Compound & Space group & Case & Theory & Remark & Average electron effective mass [m_0] \\
\hline
BaTa2Se2S4 & Cm & - & DFT-HSE06 & - & 0.91 \\
CF$_{4}$ phase II & - & pressure: 1 GPa & GLLB-SC & - & 0.75 \\
rhombohedral BaAl$_{2}$TiO$_{6}$ & R3 & R3-type order, 67% pairs of dissimilar atoms & DFT-PBEsol & - & 2.89 \\
Be2Zn3SSe4 & I-4m2 & - & optPBE-vdW & - & 0.16 \\
ZnPb3Se2Te2 & R3m & - & DFT-r2SCAN & - & 0.20 \\
orthorhombic In$_{3}$GaAl$_{2}$P$_{6}$ & C222 & - & DFT-PBEsol & - & 0.14 \\
trigonal Ga$_{4}$Al$_{4}$P$_{5}$As$_{3}$ & P3m1 & - & DFT-PBEsol & doubtful & 0.19 \\
K4AuI2Cl & P-1 & - & PBEsol+D3 & - & 0.65 \\
TiZnCu₂S₂Se₂ & Fmm2 & - & DFT-HSE06 & - & 1.13 \\
orthorhombic Al$_{5}$Ga$_{3}$N$_{8}$ & C222 & uniaxial strain ∥ [100]: +1.5% & TASK & - & 0.37 \\
Ag2CuPO4 & P1 & +1.6% uniaxial strain along [001], other dimensions held & DFT-HSE06 & - & 0.64 \\
triclinic C$_{10}$H$_{6}$Se$_{2}$ & P-1 & pressure: 0.5 GPa & r²SCAN+D3(BJ)-ATM & - & 1.33 \\